Calculated properties

| Crystal | System | Method | Remark | C_Q(⁷¹Ga) [MHz] | η$_{Q}$ |
|---|---|---|---|---|---|
| amorphous Ga-Zn oxide (Ga:Zn = 2:1) | Ga atom (bonded to 4 O; 3.64 Å from the defect) at interstitial H (charge +1; as a hydroxyl; nearest metals Ga at 2.4 Å, Zn at 2.5 Å, Ga at 2.6 Å, Ga at 3.0 Å and Ga at 3.1 Å) | r²SCAN | such values missed their lab check; a learned potential made the glass | 7.6 | 0.56 |
| amorphous Ga-Zn oxide (Ga:Zn = 5:1) | Ga atom (with a share of the trapped electrons; neighbours O at 1.94, 1.96 and 1.99 Å; nearest metal Zn at 2.49 Å; 2.6 Å from the defect) at interstitial H (charge -1; as a hydroxyl; nearest metals Ga at 2.4 Å, Ga at 2.5 Å, Ga at 2.5 Å, Ga at 2.6 Å and Zn at 2.6 Å) | LAK on r2SCAN geometries | such values missed their lab check; a learned potential made the glass; metals trap two of the electrons; includes a lasting rearrangement of the glass | -29.7 | 0.26 |